| Crystal | Space group | Case | Method | Surface energy σ [J/m²] |
|---|---|---|---|---|
| V3MoO6 | R3 | (11-20) surface | r2SCAN+U+rVV10 | 1.91 |
| rhombohedral Bi2MgTiO6 | R3 | (01-15) surface plane | r²SCAN | 0.93 |